According to DFT-HSE06, a vacancy–Y defect pair (VO–YZr) in ZrHfO$_4$ (space group Pc, monoclinic) (chemically ordered alloy, most stable configuration at every charge state) (remark: not checked against measurements) has a double donor level (+2/+1) above E$_v$ of 0.43 eV, a dε(+2/+1)/dP, referenced to the VBM of -5 meV/GPa and a d[E$_C$ − ε(+2/+1)]/dP of 16 meV/GPa.

At the DD-RSH-CAM level, Ru on Si's site in Si2CN4 (space group Aea2) (remark: less sure for a partly filled d or f shell; a charge may not be stable; the carriers may be the host's own) shows a double donor level (+2/+1) above E$_v$ of 0.30 eV, a double donor level (+2/+1) below E$_c$ of 7.16 eV, a transition level (-3/-4) above E$_v$ of 7.44 eV and a transition level (-3/-4) below E$_c$ of 0.02 eV.